Compound & Space group & Case & Method & Remark & Result \\
\hline
AlN (aluminum nitride) & P63mc & ordered alloy with B substituting for 1 of 8 Al atoms, wurtzite structure, neutral Al7BN8 cell of symmetry P3m1, in tension along [0001], other stresses relaxed & RPBE & not checked against measurements; earlier instabilities weren't tested & change in the ideal tensile strength from the pure host's -30.7 % \\
Ir(O)H + H⁻ channel of DEA to gaseous Ir(O)H2 & - & - & PBE0-D3(BJ)//ωB97X-D3(BJ) & not checked against measurements & thermochemical threshold energy at 0 K 2.27 eV \\
am-SiO2 with a surface concentration of 4.1 Si-CH3 moieties per nm² & - & O atom (in C5H2F6O2; bonded to C, and to Si of the surface; accepting an H bond from O) of reacted hexafluoroacetylacetone (enol) (turned into C6H5F6O2 (with CH3 from the slab, on Si)), coverage 0.69 per nm² & PBEsol ΔSCF on r2SCAN+rVV10 geometries & not checked against measurements; one small patch, and a learned potential made the glass; other products may be lower & core-level O 1s binding-energy shift (relative to O bonded to C in gaseous Hhfac) -1.17 eV \\
Al & Fm-3m & In migration by the vacancy mechanism, path: the lowest for long-range travel, on Al's site, paired with a vacancy of Al & RPBE & the same calculation in PBEsol missed its lab check & lowest principal value of the saddle's elastic dipole less the ground state's orientation average (positive if it expands the crystal) -0.3 eV; middle principal value of the saddle's elastic dipole less the ground state's orientation average (positive if it expands the crystal) 1.3 eV; highest principal value of the saddle's elastic dipole less the ground state's orientation average (positive if it expands the crystal) 4.6 eV \\
electron-induced dipolar dissociation of gaseous SbCl3(PH3) into Cl⁻ and SbCl2(PH3)⁺ & - & - & CCSD(T)//ωB97X-D3(BJ) & not checked against measurements & thermochemical threshold energy at 0 K 6.64 eV \\
W (110), bare & - & AlCl3 adsorbed on a full inhibitor layer of butanethiol (bound by BuSH → C4H9* + S* + ½ H2; 2.7 per nm²), 1.48 nm² cell, gas at 10 Pa & transition-state theory on rev-vdW-DF2//r2SCAN+rVV10 & not checked against measurements; the inhibitors move aside, over an unknown barrier; with estimated vibrations & log10 of the equilibrium fractional coverage by the intact molecule, ignoring reactions (250 °C) 0.0 \\
the reaction 5/2 [AlCl3]2(g) + TiF4(g) + 7/2 H2(g) → TiAl(s) + 4 AlCl2F(g) + 7 HCl(g) & - & - & optB88-vdW//rev-vdW-DF2 & this method missed its lab check, putting depositions too far uphill & electronic reaction energy 10.61 eV; reaction free energy with each gas at 1 bar (200 °C) 7.37 eV; reaction free energy with each gas at 1 bar (300 °C) 6.73 eV; reaction free energy with each gas at 1 bar (400 °C) 6.09 eV \\
monoclinic hafnium oxide & - & defect pair of a fluorine atom occupying an oxygen lattice site and hydrogen in an interstitial position, charge +1, spin 1/2, on the O site with 3 Hf at a mean 2.08 Å, about C1 symmetry, nucleus: H with 1 O at 0.98 Å and 1 Hf at 2.34 Å, part of the defect, 2.34 Å from the atom with the most spin & HSE06 hybrid DFT & this charge is never the stable one & isotropic ¹H hyperfine coupling a 6.11 MHz; axial ¹H hyperfine coupling b (A∥ = a + 2b) 2.12 MHz; net spin on the atom (in its Voronoi cell) 0.011 electrons; net s spin on the atom (in its PAW sphere) 0.001 electrons \\